Simulation summary

## Co1 Cr1 Fe1 Pb1 (F-43m)
r²SCAN results
remark: doubtful: the cells may be in different spin or electronic states, so their differences needn't come from the stated change
crystal density: 10.91 g/cm3
average nearest-neighbor distance: 2.644 Å
unit cell dimension a: 6.107 Å
average distance from the Pb site to its 8 nearest neighbors: 2.644 Å